| crystal | symmetry | case | method | remark | E_f [eV per atom] | experiment |
|---|---|---|---|---|---|---|
| NaSc2AgO4 | C2/m | - | WC | - | -2.7 | - |
| beta-germanium(IV) nitride | P63/m | - | DFT (PBE) | - | 0.0 | Ge3N4 (phase not stated): formation enthalpy -15.1 kcal/mol, or -0.0935 eV/atom (298 K) |
| Au2Cs2Br5F | Fmm2 | - | PET-MAD-S 1.6 (machine-learned potential) | - | -1.3 | - |
| V2NbSi6 | C222 | - | rev-vdW-DF2 | doubtful: it includes the strain energy of another functional's geometry | -0.5 | - |
| AlMn2VO6 | R3 | - | DFT (PBE) | not the ground state | -2.1 | - |
| Zn2CuO3 | Imm2 | - | PW91 | doubtful: it includes the strain energy of another functional's geometry | -1.2 | - |
| CuInH2O2 | P-4m2 | - | DFT-LDA | doubtful: it includes the strain energy of another functional's geometry | -0.7 | - |
| Na2NbSbO6 | R-3 | R-3 order with 100% unlike pairs | DFT (PBE) | - | -2.1 | - |
| Mo2W2S3Se5 | P3m1 | - | DFT-LDA | doubtful: it includes the strain energy of another functional's geometry | -0.8 | - |
| rhombohedral BaTiO3 | R3m | - | r2SCAN meta-GGA | - | -3.4 | BaTiO3 (P4mm): formation enthalpy -397.6 kcal/mol (298 K) |
| NaAg2NbS4 | I-42m | - | RPBE | doubtful: it includes the strain energy of another functional's geometry | -0.6 | - |
| AgTe | F-43m | - | DFT-LDA | - | 0.1 | - |
| V3ZrC4 | R-3m | - | PET-MAD-S 1.6 (machine-learned potential) | - | -0.6 | - |
| Ga2In4P3As3 | Cm | - | DFT (PBE) | - | -0.3 | - |
| TaLi2PO6 | P4/m | - | DFT (PBE) | - | -2.2 | - |
| In3AlP2As2 | C2 | - | PET-OMAD-S (machine-learned potential) | - | -0.3 | - |
| FeHfNO | R3m | - | rSCAN | doubtful: it includes the strain energy of another functional's geometry | -1.7 | - |
| WTi3O8 | P1 | - | DFT (PBE) | - | -2.7 | - |
| GeSc2Te4 | R-3m | - | r²SCAN+rVV10 | doubtful: it includes the strain energy of another functional's geometry | -0.4 | - |
| Ge2VSbS5 | P3m1 | - | r²SCAN+rVV10 | doubtful: it includes the strain energy of another functional's geometry | -0.5 | - |
| Ge7Si | P3m1 | - | PET-OMAD-S (machine-learned potential) | - | 0.0 | - |
| palladium ditelluride (PdTe2) | Pa-3 | - | PET-OMat-S (machine-learned potential) | - | -0.3 | PdTe2 (P-3m1): formation enthalpy -75.75 kJ/mol (298.15 K, solution calorimetry) |
| YSc2In3N6 | Imm2 | - | r2SCAN meta-GGA | - | -1.0 | - |
| MoTiN2 | Cc | - | PET-OMat-S (machine-learned potential) | - | -1.0 | - |